interstitial H near the Si3N4/GaN(1-100) interface, distance 2.2 Å into GaN from interface 2, bonding: 1 N at q = +1, 3 Ga at q = -1 | r²SCAN (remark: one site in one model; one charge is only metastable; its rebonding leaves an atom further out short of a bond; the same calculation in HSE06 missed its lab check) | ε(+1/-1) − E_VBM, GaN 2.39 eV
N on O's site near the interface of SiO2 on the polar faces of GaN, 6.0 Å into the amorphous SiO2 from interface 2, the N face, (000-1), of GaN against SiO2, at a site bonded to 2 Si | TASK (remark: one site in one model; a metastable level in HSE06; includes a wider rearrangement of the stack; not converged with the cell's size; the same calculation in HSE06 missed its lab check) | ε(+2/+1) − E_VBM, GaN 1.10 eV
V_N near the Al2SiO5/GaN(0001) interface, 1.5 Å deep in GaN, interface 1, Ga-face (0001) GaN/Al2SiO5 | HSE06 (remark: one site in one model; the defect moves or rebonds away from this site; this method missed its lab check) | ε(+1/-1) − E_VBM, GaN 3.10 eV
an O vacancy near the interface of HfO2 on GaN(0001), 3.5 Å into the amorphous HfO2 from interface 2, the N face, (000-1), of GaN against HfO2, at a site bonded to 4 Hf | HISS (remark: one site in one model; one charge is only metastable; includes a wider rearrangement of the stack; a nearby site is lower; a lower state of another sort isn't counted; not converged with the cell's size; a lower structure may be missing; the same calculation in HSE06 missed its lab check) | ε(+2/+1) − E_VBM, GaN 5.42 eV
complex of one oxygen vacancy and 2 hydrogen atoms near the interface of Al2O3 on GaN(0001), 0.8 Å deep in a-Al2O3 on Ga-face GaN (0001), interface 1 | r²SCAN (remark: one site in one model; one charge is only metastable; the passivant doesn't stay bonded at the defect; the same calculation in HSE06 missed its lab check) | ε(+3/+2) − E_VBM, GaN -0.63 eV